r2SCAN+rVV10 predicts that the reaction O-[C3H9Si]* + Zr(NMe2)4 → O-Zr(NMe2)3* + [C3H9Si]NMe2 (Zr(NMe2)4 = tetrakis(dimethylamido)zirconium) at a full inhibitor layer of (dimethylamino)trimethylsilane (bound by SiMe3(NMe2) + H* → SiC3H9* + C2H7N; 2.8 per nm²), less one molecule per cell, on amorphous SiO₂ with 4.1 OH per 100 Å² of surface (1.45 nm² of surface per supercell) (remark: one patch of a glass that a learned potential made; the slab has a lower form) has a reacting Si-N distance at the transition state of 2.57 Å, a reacting Zr-O distance at the transition state of 3.62 Å, a reacting Si-O distance at the transition state of 1.75 Å and a reacting Zr-N distance at the transition state of 2.18 Å.